Computed values

crystal  case  method  remark  result
reaction Si(CH3)(N(C(CH3)(NCH3))(CH3))* → SiN(C(CH3)(NCH3))(CH3)* + CH3* on Ru(0001)  -  harmonic transition-state theory on rev-vdW-DF2  this method missed its lab check on barriers  base-10 logarithm of the forward reaction rate constant in s⁻¹ at 200 °C -0.6; base-10 logarithm of the forward reaction rate constant in s⁻¹ at 300 °C 1.8; base-10 logarithm of the forward reaction rate constant in s⁻¹ at 400 °C 3.4; lg(k$_{rev}$/s⁻¹) at 300 °C, site-normalised, unit coverages 4.0
reaction HCOOH* + Br* → HCOO* + HBr* on Mo(110) precovered with 5.3 Br per nm²  in-plane cell area 1.12 nm²  harmonic transition-state theory on optB88-vdW//rev-vdW-DF2  the same calculation in rev-vdW-DF2 missed its lab check on clean surfaces' barriers; the layer rearranges into a higher form than its reference, and a lower one may exist  log10 of the site-normalized forward rate constant in s⁻¹ at unit coverages, 200 °C 1.1; log10 of the site-normalized forward rate constant in s⁻¹ at unit coverages, 300 °C 3.2; log10 of the site-normalized forward rate constant in s⁻¹ at unit coverages, 400 °C 4.7; lg(k$_{rev}$/s⁻¹) at 300 °C, site-normalised, unit coverages 8.7